Within DFT-PBEsol, Ni substituting for Rh in C15 LaRh2 (Fd-3m) (1 in 16) (remark: doubtful: the average over energy may be far from the value at the Fermi level itself, and can even change the other way) is found to have a density of states within about 0.4 eV of the Fermi energy of 0.627 states/eV per atom.